formula; space group; case; functional; remark; result; experiment
PdPtCo2; Cmmm; neutral Pd-on-Pt antisite, 32-atom cell; revTPSS; -; "density of states within about 0.4 eV of the Fermi level 1.081 states/eV per atom; spin polarisation near the Fermi level -67.03 %; net spin moment of the cell 37.37 μB; largest spin moment on one atom 1.985 μB"; -
Sn2Si4C3Ge3; P3m1; neutral Sn vacancy defect (4-fold site), 36-atom cell; SCAN; -; density of states within about 0.4 eV of the Fermi level 0.223 states/eV per atom; -
MoSi7C8; R3m; -; WC; doubtful: the average over energy may be far from the value at the Fermi level itself, and can even change the other way; density of states within about 0.4 eV of the Fermi level 0.121 states/eV per atom; -
Ru3Hf3As2P; P3; As-site Si (next to 3 Hf and 6 Ru), 1 in 6; PBE; -; density of states within about 0.4 eV of the Fermi level 0.493 states/eV per atom; -
Al4CuCo; P4/mmm; -; PBEsol; -; density of states within about 0.4 eV of the Fermi level 0.462 states/eV per atom; -
half-Heusler PtMnSb; -; -; PBEsol; -; "density of states within about 0.4 eV of the Fermi level 0.281 states/eV per atom; spin polarisation near the Fermi level 73.69 %; largest spin moment on one atom 3.796 μB"; ordered moment = 4.02 μB (half-Heusler, for Mn, spin moment only, XMCD sum rules)
PtAl2 (platinum dialuminide); I4/mmm; under +1% of biaxial strain in the (001) plane; LDA; -; density of states within about 0.4 eV of the Fermi level 0.404 states/eV per atom; -
Ga2Rh5As; Pbam; -; PBEsol; -; density of states within about 0.4 eV of the Fermi level 0.538 states/eV per atom; -
NaZnSb (sodium zinc antimonide); P4/nmm; Zn-site Ga, 1 in 8; r2SCAN; -; density of states within about 0.4 eV of the Fermi level 0.080 states/eV per atom; -
Al6NbTi; C2/m; -; PBE; -; density of states within about 0.4 eV of the Fermi level 0.320 states/eV per atom; -
WTaS4; P-3m1; neutral Ta vacancy, 48-atom cell; PBE+D3(BJ); -; density of states within about 0.4 eV of the Fermi level 0.298 states/eV per atom; -
Co2As (dicobalt arsenide); Pnma; -; PBEsol; -; "density of states within about 0.4 eV of the Fermi level 0.925 states/eV per atom; spin polarisation near the Fermi level -14.97 %; largest spin moment on one atom 0.226 μB"; -